Q: What does B3LYP-D4/C-PCM give for the first transition state in the aqueous cleavage of the Si-H bond of Si(OSiH3)(SiH3)2-H (a cluster model of silicon's native oxide) by HF with H3O⁺ (3 further explicit waters, etchant at 1 mol/L, its parts already together, associative path; at this point: Si-F forms and 2 H transfers)?
A: The Si-H bond distance (bond to the leaving group) is 1.484 Å, the imaginary frequency magnitude is 371 cm-1, the internuclear distance of the nascent Si–F bond is 1.912 Å and the angle θ between the incipient bond and the bond to the leaving group (LG) is 86 degrees.